Calculated properties

[TASK] CsHgN3O6 in R3, -4.5% biaxial strain in the (0001) plane: effective mass of electrons = 0.41 mₑ
[rSCAN] cadmium thioindate in R-3m, on the lattice of CdBi2S4: directionally averaged hole effective mass (harmonic mean) = 1.298 mₑ [expt.: unstrained CdIn2S4 (Fd-3m): hole mass 0.3 m_e]
[DFT (PBEsol)] MgMnRu2 in R-3m: bulk modulus B_0 = 191 GPa
[r2SCAN meta-GGA] Co2NiAgAl4 in Pmm2: DOS within ~0.2 eV of E_F = 0.340 states/eV per atom, spin polarisation of the electronic states near the Fermi level = -14.84 %, maximum site-projected spin moment = 1.034 μB
[vdW-DF] RhNi3Cu4 in I4/mmm, at 20 GPa: DOS within ~0.2 eV of E_F = 1.424 states/eV per atom, spin polarisation of the electronic states near the Fermi level = -24.84 %, maximum site-projected spin moment = 0.251 μB
[DFT (PBEsol)] Na2CuSbS4 in I-42m (remark: doubtful): directionally averaged hole effective mass (harmonic mean) = 0.802 mₑ
[HSE06 hybrid DFT] K3RhO4 in I4/mmm: maximum site-projected spin moment = 0.911 μB
[PBEsol+DMFT] HfFeCd4 in F-43m, on the lattice of HfFeZn4: largest lasting magnetic moment of any d shell in the paramagnetic regime = 0.000 μB, maximum instantaneous local moment of a d shell = 1.728 μB